First-principles data

rVV10 gives Y3TaS7 (Cmcm) (remark: doubtful: it includes the strain energy of another functional's geometry) a formation enthalpy of -1.79 eV atom⁻¹.
HSE06 predicts that Ti₄GaSn (P-6m2) (-1.5% biaxial strain in the (11-20) plane) has an electronic density of states near the Fermi level (within about 0.2 eV) of 0.581 states/eV per atom, an E(ε) − E(0) of 6.324 meV per atom and an average in-plane normal stress (+ tensile, − compressive) of -4.096 GPa.
optB86b-vdW predicts that Pd₂HgCu₃ (P4/mmm) has a formation enthalpy of -0.05 eV atom⁻¹.
r2SCAN+rVV10 predicts that Sc₂RuNi (P4/mmm) (at 5 GPa) (remark: doubtful) has an average electron speed at the Fermi level of 4.193 10⁵ m/s.
PET-OMAD-S+D3(BJ) (machine-learned potential) predicts that Y₄Te₃SeS₃ (C2) has a formation enthalpy of -1.77 eV atom⁻¹.
PET-OMat-S+D3(BJ) (machine-learned potential) gives CdHg₃Zn₄Se₈ (P3m1) a G_VRH of 18.81 GPa, a polycrystalline Young's modulus (Hill) of 50.53 GPa, a single-crystal elastic constant C11 of 76.57 GPa, a single-crystal elastic constant C12 of 42.24 GPa, a single-crystal elastic constant C13 of 37.18 GPa and a single-crystal elastic constant C33 of 98.44 GPa.
HSE06 gives In4AlAs5 (I-4m2) (on the lattice of In4AlP5) a calculated minimum direct energy gap of 1.457 eV.
PBEsol gives SrZrSe₂ (P6₃/mmc) a cell volume per atom of 23.7 Å³/atom.
AM05 gives Ta₂WVP₄ (P-6m2) an electronic density of states near the Fermi level (within about 0.2 eV) of 0.361 states/eV per atom.
RPA@r2SCAN gives BTaO₄ (F-43m) a formation enthalpy of -2.66 eV atom⁻¹.
r²SCAN predicts that VAu₇ (Fm-3m) has a min. optical phonon freq. at Γ (imag. as negative) of 51.67 cm-1.
PET-MAD-S 1.6 (machine-learned potential) predicts that Ag₂CuAl₃ (P3m1) has a cell volume per atom of 15.5 Å³/atom.